{"compound": "Ca3Pt2Ge3", "space_group": "No. 11", "system": "neutral Ca vacancy (V(Ca)) (9-fold site), 32-atom host supercell, chemical potentials taken from the elemental phases", "method": "mBEEF", "remark": "doubtful: it includes the strain energy of another functional's geometry", "defect formation energy [eV]": 2.59}
{"compound": "CaCo2B2N", "space_group": "No. 139", "system": "(100) slab, film thickness 5.1 Å", "method": "r2SCAN meta-GGA", "⟨dNN⟩ [Å]": 1.791, "z_max − z_min of the slab's atomic positions [Å]": 3.638, "shortest interatomic distance d_min [Å]": 1.370}
{"compound": "BaTeI", "space_group": "Immm", "system": "(010) surface, 9.7 Å film", "method": "EV93", "EA [eV]": 3.04}
{"compound": "CsAcSSe", "space_group": "No. 160", "system": "(11-20) slab, film thickness 4.5 Å", "method": "HSE06 hybrid DFT", "surface energy γ [J m-2]": 0.42}
{"compound": "Ca8As5Se", "space_group": "No. 82", "method": "BLYP", "mean density of states in a window of roughly ±0.4 eV centred on EF [states/eV per atom]": 0.514}
{"compound": "Fe3Sn", "space_group": "No. 225", "method": "r2SCAN meta-GGA", "E_f [eV atom⁻¹]": 0.13}
{"compound": "Cs3InF4", "space_group": "No. 160", "method": "r2SCAN meta-GGA", "lattice constant a [Å]": 8.434, "lattice parameter c [Å]": 10.33, "density ρ [g/cm3]": 4.616, "⟨dNN⟩ [Å]": 2.593, "Cs–neighbour distance averaged over the 6 closest atoms [Å]": 3.050}
{"compound": "WPt3Ni", "system": "(010) thin film, ≈14-Å-thick layer, indices in the ordered crystal's lattice basis", "method": "GGA-PBEsol", "work function φ [eV]": 5.35}
{"compound": "ZrNi2Si", "system": "(10-10) film, about 10 Å thick (on the ordered crystal's own axes)", "method": "HSE06 hybrid DFT", "calculated bandgap energy [eV]": 0.00}
{"compound": "SrMgLaIn", "space_group": "No. 216", "method": "GGA-PBEsol", "E_f [eV atom⁻¹]": -0.29}
{"compound": "In5Bi2Te", "space_group": "No. 42", "system": "neutral antisite Bi on the Te sublattice (Bi(Te)), periodic cell with 32 atoms", "method": "r2SCAN meta-GGA", "mean density of states in a window of roughly ±0.4 eV centred on EF [states/eV per atom]": 0.413}
{"compound": "ZrTa2Ir9", "space_group": "No. 123", "system": "neutral H in an interstitial position (H(i)), periodic cell with 24 atoms", "method": "HSE06 hybrid DFT", "mean density of states in a window of roughly ±0.4 eV centred on EF [states/eV per atom]": 0.248}
{"compound": "IrIn2O6", "space_group": "No. 58", "system": "(001) slab, film thickness 17.4 Å", "method": "GGA-PBEsol", "work function φ [eV]": 4.90}
{"compound": "2H-molybdenum diselenide", "system": "Ge replacing Mo (Ge(Mo)), 1 of 8 replaced", "method": "r2SCAN+D3(BJ)-ATM", "substitution energy [eV]": 4.61}
{"compound": "CoNi", "space_group": "No. 187", "system": "Au replacing Ni (Au(Ni)), 12.5% Au doping", "method": "GGA-PBEsol", "mean density of states in a window of roughly ±0.4 eV centred on EF [states/eV per atom]": 1.115, "spin polarization near the Fermi level [%]": -71.46, "total spin magnetic moment of the cell [Bohr magnetons]": 18.44, "largest single-site spin moment (m_max) [Bohr magnetons]": 1.783}
{"compound": "Be4Si4SbNAs6", "space_group": "No. 1", "method": "WC", "remark": "doubtful: it includes the strain energy of another functional's geometry", "E_f [eV atom⁻¹]": -0.15}